crystal & symmetry & case & functional & remark & top optical phonon [cm-1] \\
\hline
orthorhombic Ti5Sn & #65 & - & PET-OMAD-S (machine-learned potential) & doubtful: it relaxed to a cell whose proportions differ from the given one's by over 8%; without LO-TO splitting & 261 \\
hexagonal Ti2SnN & #194 & - & MACE-MPA-0 (machine-learned potential) & without LO-TO splitting & 471 \\
SOI2 & P21/m & on the lattice of SOBr2 & SevenNet-l3i5+D3(BJ) (machine-learned potential) & without LO-TO splitting & 1104 \\
hexagonal Ti4ZnInC2 & #187 & - & PET-OMAD-S (machine-learned potential) & without LO-TO splitting & 656 \\
rhombohedral YFeB2O6 & #148 & - & PBEsol & not the ground state; without LO-TO splitting & 1211 \\
cubic LuAu5 & #216 & - & PBEsol & without LO-TO splitting & 246 \\
cubic CaLiYIn & #216 & - & r²SCAN & without LO-TO splitting & 269 \\
tetragonal In2B2AsSb3 & #115 & - & HSEsol & without LO-TO splitting & 550 \\
tetragonal ScZr2Al & #123 & - & PET-OMAD-S (machine-learned potential) & without LO-TO splitting & 288 \\
trigonal NaMgCuF6 & #149 & - & vdW-DF-C09 & without LO-TO splitting & 469 \\
monoclinic Sr2AuBiO6 & #12 & under biaxial strain of +1.6% in the (010) plane, other dimensions fixed & PBEsol & without LO-TO splitting & 637 \\
tetragonal Au2AgGa & #139 & lattice fixed to that of Pt2AgGa & PBEsol & without LO-TO splitting & 209 \\
ScBi3Se6 & R3m & - & rVV10 & without LO-TO splitting & 233 \\
Pb4MgS3Se2 & I4mm & on the lattice of Pb4CdS3Se2 & PBEsol & without LO-TO splitting & 263 \\
tetragonal Sc2Se & #129 & - & PBEsol & without LO-TO splitting & 244 \\
tetragonal CdFe2SiP & #107 & - & r²SCAN & without LO-TO splitting & 470 \\
CdHg2Zn2Se5 & I-4m2 & - & HSE06 & without LO-TO splitting & 216 \\
Ba2ZnO3 & Immm & - & SevenNet-l3i5 (machine-learned potential) & without LO-TO splitting & 424 \\
orthorhombic Zr3Ti3Te4 & #38 & [100] axis strained uniaxially by +1% & r2SCAN+D3(BJ) & without LO-TO splitting & 250 \\
rhombohedral Ga3VO7 & #160 & -1% (11-20) biaxial strain & r²SCAN & without LO-TO splitting & 1019 \\
trigonal BaAg2SeTe & #156 & - & PBEsol & without LO-TO splitting & 144 \\
MgCd3S3Se & P3m1 & at 4 GPa & PBEsol & without LO-TO splitting & 355 \\
monoclinic CoZnSi & #11 & - & PBEsol & without LO-TO splitting & 456 \\
tetragonal Li2BaTiO4 & #121 & - & SevenNet-l3i5 (machine-learned potential) & without LO-TO splitting & 704 \\